DFT results

crystal & symmetry & case & theory & result & experiment \\
\hline
NaFeS2 & P21/c & - & r²SCAN & density 2.68 g/cm³; energy above competing phases -11 meV/atom; cohesive energy 3.83 eV/atom & - \\
RbIn4 & I4/mmm & - & r²SCAN & density 5.84 g/cm³; cohesive energy 2.31 eV/atom; states at Fermi level 0.278 per eV per atom & - \\
Si15H4 & F-43m & - & GGA-PBE & density 2.07 g/cm³; energy above competing phases 64 meV/atom; cohesive energy 4.01 eV/atom & - \\
Au2CrO4 & I4_1/amd & - & r²SCAN+U & density 7.18 g/cm³; energy above competing phases 139 meV/atom & - \\
SrCu2As4 & I4/mmm & - & HSEsol & density 5.66 g/cm³; energy above competing phases 155 meV/atom & - \\
CsTa(PO4)2 & R-3 & - & r²SCAN & density 4.19 g/cm³; energy above competing phases -21 meV/atom; cohesive energy 5.86 eV/atom & - \\
titanium ditelluride (TiTe2) & P4_2/mnm & - & r²SCAN & density 5.85 g/cm³; energy above competing phases 132 meV/atom; cohesive energy 3.77 eV/atom; states at Fermi level 0.24 per eV per atom & TiTe2 (CdI2 type, P-3m1): density = 6.26 g/cm³ (X-ray diffraction); TiTe2 (P-3m1): cohesive energy = 3.84 eV per atom (heats of formation) \\
FeSnF6 & R-3 & - & GGA-PBE & density 3.91 g/cm³; energy above competing phases 39 meV/atom; cohesive energy 4.15 eV/atom; states at Fermi level 0.35 per eV per atom & - \\
RbHoS2 & R-3m & - & r²SCAN+rVV10 & density 4.91 g/cm³; energy above competing phases -205 meV/atom & - \\
Y2Pt3Si & P-1 & no spin & r²SCAN & density 11.37 g/cm³; cohesive energy 6.25 eV/atom; states at Fermi level 0.417 per eV per atom & - \\
Ba2BiIrO6 & R-3 & - & r²SCAN & density 8.39 g/cm³; energy above competing phases 20 meV/atom; cohesive energy 4.96 eV/atom & - \\
ThMnCuGe2 & I-4m2 & - & r²SCAN & density 9.02 g/cm³; energy above competing phases 33 meV/atom; cohesive energy 4.69 eV/atom; states at Fermi level 0.36 per eV per atom & - \\
BaSrAlVO6 & F-43m & - & r²SCAN & density 5.79 g/cm³; energy above competing phases 156 meV/atom; cohesive energy 5.96 eV/atom & - \\
LiTlO & R-3m & - & r²SCAN & density 7.98 g/cm³; energy above competing phases 18 meV/atom; cohesive energy 3.47 eV/atom & - \\
Lu2Ni14Si3 & R-3m & - & r²SCAN & density 9.20 g/cm³; energy above competing phases -15 meV/atom; cohesive energy 5.11 eV/atom; states at Fermi level 0.75 per eV per atom & - \\
spinel LiCrGeO4 & Imma & - & r²SCAN+U & density 4.68 g/cm³; energy above competing phases -35 meV/atom & LiCrGeO4 (spinel, Fd-3m): density = 4.72 g/cm³ (X-ray density) \\
Ir5Cd2ZnB2 & P4/mbm & - & GGA-PBE & density 15.37 g/cm³; cohesive energy 5.30 eV/atom; states at Fermi level 0.31 per eV per atom & - \\
yttrium niobate (YNbO4) & I4_1/amd & - & GGA-PBE & density 4.58 g/cm³; energy above competing phases 75 meV/atom; cohesive energy 7.04 eV/atom & YNbO4 (C2/c): density = 5.52 g/cm³ \\
Co2IrPt2 & P41212 & - & r²SCAN & density 17.21 g/cm³; energy above competing phases 88 meV/atom; cohesive energy 5.61 eV/atom; states at Fermi level 0.82 per eV per atom & - \\
Na3Ca3AlP4 & P6_3mc & - & r²SCAN & density 2.21 g/cm³; energy above competing phases -36 meV/atom; cohesive energy 3.45 eV/atom & Na3Ca3AlP4 (phase not stated): density = 2.21 g/cm³ (200 K, hexagonal, X-ray density) \\
Gd2Co7-type La2Ni7 & - & - & r²SCAN & density 8.66 g/cm³; energy above competing phases -5 meV/atom; cohesive energy 4.75 eV/atom; states at Fermi level 0.66 per eV per atom & La2Ni7 (Ce2Ni7 type, P63/mmc): density = 8.345 g/cm³ (single crystal, 293 K, X-ray density, single-crystal X-ray diffraction) \\
Ba3Sr15Ni2 & R3m & - & r²SCAN & density 2.92 g/cm³; cohesive energy 2.10 eV/atom; states at Fermi level 0.83 per eV per atom & - \\
Al3PSe3 & C222_1 & - & r²SCAN & density 3.50 g/cm³; energy above competing phases 5 meV/atom; cohesive energy 4.03 eV/atom & - \\
Ba2InO3F & P4/nmm & - & r²SCAN+rVV10 & density 6.32 g/cm³; energy above competing phases -24 meV/atom; cohesive energy 5.24 eV/atom & - \\